According to r²SCAN, Ca2Au4Zn5 (Fmmm, #69) has a 400–700 nm absorption cross section per volume of a sphere in water in the small-particle limit of 23 μm²/μm³ and a 700–1350 nm absorption cross section per volume of a sphere in water in the small-particle limit of 4.7 μm²/μm³. At the r²SCAN level, SrLaPd4 (F-43m, #216) shows a 400–700 nm absorption cross section per volume of a sphere in water in the small-particle limit of 16 μm²/μm³ and a 700–1350 nm absorption cross section per volume of a sphere in water in the small-particle limit of 4.5 μm²/μm³. According to r²SCAN, Mg3Sc2TaN6 (C2/m, #12) has a 400–700 nm absorption cross section per volume of a sphere in water in the small-particle limit of 3.7 μm²/μm³ and a 700–1350 nm absorption cross section per volume of a sphere in water in the small-particle limit of 18 μm²/μm³. According to r²SCAN, MgPdPt3 (P2_1/m, #11) has a 400–700 nm absorption cross section per volume of a sphere in water in the small-particle limit of 12 μm²/μm³ and a 700–1350 nm absorption cross section per volume of a sphere in water in the small-particle limit of 3.4 μm²/μm³. At the r²SCAN+rVV10 level, Ta2CTe2 (P-3m1, #164) shows a 400–700 nm absorption cross section per volume of a sphere in water in the small-particle limit of 12 μm²/μm³ and a 700–1350 nm absorption cross section per volume of a sphere in water in the small-particle limit of 4.4 μm²/μm³. At the r²SCAN+rVV10 level, Zr4SnSe8 (R-3m, #166) shows a 400–700 nm absorption cross section per volume of a sphere in water in the small-particle limit of 13 μm²/μm³ and a 700–1350 nm absorption cross section per volume of a sphere in water in the small-particle limit of 6.4 μm²/μm³. According to r²SCAN, NbCuZnGa (Pmmm, #47) has a 400–700 nm absorption cross section per volume of a sphere in water in the small-particle limit of 12 μm²/μm³ and a 700–1350 nm absorption cross section per volume of a sphere in water in the small-particle limit of 8.0 μm²/μm³. At the r²SCAN level, Ta3O2 (Aem2, #39) shows a 400–700 nm absorption cross section per volume of a sphere in water in the small-particle limit of 12 μm²/μm³ and a 700–1350 nm absorption cross section per volume of a sphere in water in the small-particle limit of 2.6 μm²/μm³. According to r²SCAN, CuAl2Se4 (I-42m) has a 400–700 nm absorption cross section per volume of a sphere in water in the small-particle limit of 3.0 μm²/μm³ and a 700–1350 nm absorption cross section per volume of a sphere in water in the small-particle limit of 17 μm²/μm³. According to r²SCAN, Zr2AgC (Cmcm, #63) has a 400–700 nm absorption cross section per volume of a sphere in water in the small-particle limit of 18 μm²/μm³ and a 700–1350 nm absorption cross section per volume of a sphere in water in the small-particle limit of 5.8 μm²/μm³. At the r²SCAN level, Ti6BTe2 (P-62m, #189) shows a 400–700 nm absorption cross section per volume of a sphere in water in the small-particle limit of 15 μm²/μm³ and a 700–1350 nm absorption cross section per volume of a sphere in water in the small-particle limit of 4.2 μm²/μm³. According to r²SCAN, Hf2Nb2Pd (I4/mmm, #139) has a 400–700 nm absorption cross section per volume of a sphere in water in the small-particle limit of 13 μm²/μm³ and a 700–1350 nm absorption cross section per volume of a sphere in water in the small-particle limit of 4.5 μm²/μm³. At the r²SCAN level, Na3PdH4 (Pmn2_1, #31) shows a 400–700 nm absorption cross section per volume of a sphere in water in the small-particle limit of 22 μm²/μm³ and a 700–1350 nm absorption cross section per volume of a sphere in water in the small-particle limit of 10 μm²/μm³. According to r²SCAN+U, CaFeO3 (calcium ferrate(IV)) (Pnma, #62) has a 400–700 nm absorption cross section per volume of a sphere in water in the small-particle limit of 16 μm²/μm³ and a 700–1350 nm absorption cross section per volume of a sphere in water in the small-particle limit of 12 μm²/μm³. At the r²SCAN level, AcTiAsO2 (Cmcm, #63) shows a 400–700 nm absorption cross section per volume of a sphere in water in the small-particle limit of 8.3 μm²/μm³ and a 700–1350 nm absorption cross section per volume of a sphere in water in the small-particle limit of 4.0 μm²/μm³. At the r²SCAN+rVV10 level, CaIn3Bi2 (C2/c, #15) shows a 400–700 nm absorption cross section per volume of a sphere in water in the small-particle limit of 11 μm²/μm³ and a 700–1350 nm absorption cross section per volume of a sphere in water in the small-particle limit of 2.4 μm²/μm³. At the r²SCAN level, Zr2Ti5Co2Pd (P4/mbm, #127) shows a 400–700 nm absorption cross section per volume of a sphere in water in the small-particle limit of 12 μm²/μm³ and a 700–1350 nm absorption cross section per volume of a sphere in water in the small-particle limit of 4.8 μm²/μm³. At the r²SCAN level, TaNbPdPt (P4mm, #99) shows a 400–700 nm absorption cross section per volume of a sphere in water in the small-particle limit of 9.9 μm²/μm³ and a 700–1350 nm absorption cross section per volume of a sphere in water in the small-particle limit of 4.5 μm²/μm³. According to r²SCAN, SrCo2Si (P6_3/mmc, #194) has a 400–700 nm absorption cross section per volume of a sphere in water in the small-particle limit of 20 μm²/μm³ and a 700–1350 nm absorption cross section per volume of a sphere in water in the small-particle limit of 6.2 μm²/μm³. At the r²SCAN level, ordered Zr2Ga0.5Al0.5C (P-6m2, #187) shows a 400–700 nm absorption cross section per volume of a sphere in water in the small-particle limit of 15 μm²/μm³ and a 700–1350 nm absorption cross section per volume of a sphere in water in the small-particle limit of 6.0 μm²/μm³. At the r²SCAN level, La2Zn2In (Cmmm, #65) shows a 400–700 nm absorption cross section per volume of a sphere in water in the small-particle limit of 20 μm²/μm³ and a 700–1350 nm absorption cross section per volume of a sphere in water in the small-particle limit of 6.2 μm²/μm³. According to r²SCAN, Ca3MgPd3 (Cmcm, #63) has a 400–700 nm absorption cross section per volume of a sphere in water in the small-particle limit of 35 μm²/μm³ and a 700–1350 nm absorption cross section per volume of a sphere in water in the small-particle limit of 5.5 μm²/μm³. According to r²SCAN, ordered AgIn0.5Ga1.5 (R-3m, #166) has a 400–700 nm absorption cross section per volume of a sphere in water in the small-particle limit of 5.2 μm²/μm³ and a 700–1350 nm absorption cross section per volume of a sphere in water in the small-particle limit of 1.6 μm²/μm³. At the r²SCAN level, Ni5Al (P-62m) shows a 400–700 nm absorption cross section per volume of a sphere in water in the small-particle limit of 19 μm²/μm³ and a 700–1350 nm absorption cross section per volume of a sphere in water in the small-particle limit of 4.0 μm²/μm³.